When a single nitrogen solute atom on a substitutional site 4.1 Å below the (111) surface of copper (nitrogen relaxes away from the ideal site) is calculated with rev-vdW-DF2, the vertical position of N above the clean surface's outermost atoms is -5.09 angstrom, the off-site displacement of N is 1.67 angstrom, the minimum N–Cu interatomic distance is 1.90 angstrom, the net charge on nitrogen (Bader partitioning) is -1.03 e and the largest shift in a host atom's position is 0.13 angstrom.
When atomic nitrogen on Rh(100) (1.7 N atoms per nm², energetically preferred site) is calculated with rev-vdW-DF2, the vertical position of N above the clean surface's outermost atoms is 0.77 angstrom, the minimum N–Rh interatomic distance is 2.02 angstrom and the net charge on nitrogen (Bader partitioning) is -0.75 e.
We ran rev-vdW-DF2 on Si-terminated ZrSi2(021) with one Zr atom 4.3 Å below the surface replaced by N (axes c < a < b, N relaxes off the site) and found that its vertical position of N above the clean surface's outermost atoms is -2.90 angstrom, its off-site displacement of N is 1.81 angstrom, its minimum N–Si interatomic distance is 1.81 angstrom, its minimum N–Zr interatomic distance is 2.20 angstrom, its net charge on nitrogen (Bader partitioning) is -2.15 e and its largest shift in a host atom's position is 0.40 angstrom.
We ran rev-vdW-DF2 on N in place of one Al atom 2.5 Å below the Al/Sc-terminated Al3Sc(111) surface (N relaxes off the site) and found that its vertical position of N above the clean surface's outermost atoms is -1.20 angstrom, its off-site displacement of N is 2.26 angstrom, its minimum N–Al interatomic distance is 1.98 angstrom, its minimum N–Sc interatomic distance is 2.07 angstrom, its net charge on nitrogen (Bader partitioning) is -2.30 e and its largest shift in a host atom's position is 0.30 angstrom.
We ran rev-vdW-DF2 on the N/Ir(100) penetration TS (N at 1.7 at./nm², between its strongest binding sites 0 to 2.15 Å and 2.15 to 4.3 Å under the surface) (remark: the real surface reconstructs, unlike this one; the saddle leads to a state with a displaced host atom) and found that its vertical position of N above the clean surface's outermost atoms is -1.30 angstrom, its minimum N–Ir interatomic distance is 1.91 angstrom and its net charge on nitrogen (Bader partitioning) is -0.69 e.